Computed values

The neutral nitrogen vacancy in trigonal Ti₃AlCN (space group P3̄m1) (48-atom cell) was studied in r²SCAN, where its mean outward displacement of first-shell atoms from the defect site equals 0.058 Å and its greatest distance moved by any host atom equals 0.062 Å.

monoclinic LiBaPO₄ (space group Cc) was studied in PBEsol, where its lattice parameter a equals 5.103 Å, its length of lattice vector b equals 8.825 Å and its unit-cell edge length c equals 8.644 Å.

Neutral antisite selenium on the arsenic sublattice in monoclinic ordered Sc₃AsTe₁.₅Se₀.₅ (space group C2/m) (36-atom cell) was studied in r²SCAN, where its DOS within ~0.4 eV of EF equals 0.518 states/eV per atom.

Within HSE12s, As2O3 (space group C2) is found to have a computed minimum direct band gap of 5.243 eV. In the lab, As2O3 (monoclinic, P21/c) shows a band gap of 4.0 eV.

A (100) slab of orthorhombic ordered Mg₀.₅Hg₀.₅Te (space group Pmn2₁) (9.2 Å film) was studied in PBEsol, where its surface energy per unit area equals 0.3 J m⁻².

Within r²SCAN, hexagonal SrAuAs (space group P6₃/mmc) is found to have a lattice parameter a of 4.490 Å and a unit-cell edge length c of 8.516 Å.

A (101̄0) slab of trigonal Pt₃Cu₂ (space group P3̄m1) (7.0 Å film) was studied in HSE06, where its DOS within ~0.2 eV of EF equals 0.500 states/eV per atom.

trigonal TiSn₂S₂Se₄ (space group P3̄m1) was studied in HSE06+D3(BJ), where its computed largest gap near EF equals 0.609 eV and its computed electronic gap between occupied and empty levels equals 0.609 eV.

Within LDA, triclinic ordered GaTe₀.₁₂₅Se₀.₆₂₅S₀.₂₅ (space group P1) is found to have a computed largest gap near EF of 0.772 eV and a computed electronic gap between occupied and empty levels of 0.772 eV.

Within r²SCAN, a (100) slab of tetragonal TaRuCu₂ (space group I4/mmm) (3.6 Å film) is found to have a DOS within ~0.2 eV of EF of 0.649 states/eV per atom.

A (110) slab of tetragonal TiRh₂Al₃ (space group P4/mmm) (6.2 Å film) was studied in HSE06, where its electron work function equals 4.4 eV.

Within HSE06, a (010) slab of monoclinic Ni₃Te₂Se₄ (space group C2/m) (5.5 Å film) is found to have a computed Eg of 0.0 eV.

Within LDA, a neutral gold self-interstitial in tetragonal Ca₂Pt₃AuGe₄ (space group P4̄m2) (30-atom cell) is found to have a DOS within ~0.4 eV of EF of 0.419 states/eV per atom.

A (010) slab of orthorhombic ZrNiGe (space group Pnma) (7.7 Å film) was studied in OFR2 (remark: doubtful: it includes the strain energy of another functional's geometry), where its surface energy per unit area equals 2.3 J m⁻².

Within WC, Be substituting for Ge in Hf2Ge (space group I4/mcm) (25% Be) is found to have a DOS within ~0.4 eV of EF of 0.770 states/eV per atom.

A (112̄0) slab of rhombohedral TiHf₂NbC₄ (space group R3m) (6.4 Å film) was studied in HSEsol, where its DOS within ~0.2 eV of EF equals 0.316 states/eV per atom.

The neutral aluminum vacancy (site 4 of 4) in rhombohedral Ca₃LaAl₈ (space group R3m) (48-atom cell, from the pure elements) was studied in r²SCAN+SOC, where its defect formation energy equals 1.5 eV.

A (101̄0) slab of trigonal SrMgAu₂Ga₂ (space group P3̄m1) (7.7 Å film) was studied in HSE06 (remark: doubtful), where its DOS within ~0.2 eV of EF equals 0.467 states/eV per atom.

A sheet of Ta2NbMo2S10 (space group Cm) (2 layers) was studied in vdW-DF, where its DOS within ~0.2 eV of EF equals 0.434 states/eV per atom.

rhombohedral RbNbCl₆ (space group R3̄) was studied in PBEsol (remark: without LO-TO splitting), where its highest phonon wavenumber at q = 0 (without LO–TO splitting) equals 362 cm⁻¹.

A (010) slab of monoclinic ordered In₀.₄Al₀.₆P₀.₂As₀.₈ (space group Cm) (6.1 Å film) was studied in r²SCAN+SOC (remark: doubtful: it includes the strain energy of another functional's geometry), where its surface energy per unit area equals 0.8 J m⁻².

monoclinic Y₆BSe₃S₂ (space group C2/m) was studied in MVS, where its DOS within ~0.4 eV of EF equals 0.327 states/eV per atom.

Substitutional indium on the bismuth site in monoclinic La₄Bi₂AsN₂ (space group C2/m) (1 in 6) was studied in r²SCAN, where its substitutional energy equals 0.6 eV.

A neutral Ga-on-Ge antisite (5-fold site) in Ba2AgGa4Ge3 (space group P-4m2) (30-atom cell, from the pure elements) was studied in r²SCAN, where its defect formation energy equals -0.3 eV.